Computed values

At the DFT (r2SCAN) level, a Li_i center in alpha-quartz silicon(IV) oxide (in the q = +1 charge state) shows an average partial charge from Bader analysis of 4 oxygen atoms 2.0 Å away from the defect center of -1.63 e, an average partial charge from Bader analysis of 2 silicon atoms 2.6 Å away from the defect center of 3.23 e, an average partial charge from Bader analysis of 2 silicon atoms 2.9 Å away from the defect center of 3.23 e, an average partial charge from Bader analysis of 2 oxygen atoms 3.0 Å away from the defect center of -1.62 e, an average partial charge from Bader analysis of 2 silicon atoms 3.2 Å away from the defect center of 3.23 e and an average partial charge from Bader analysis of 3 oxygen atoms 3.4 Å away from the defect center of -1.62 e.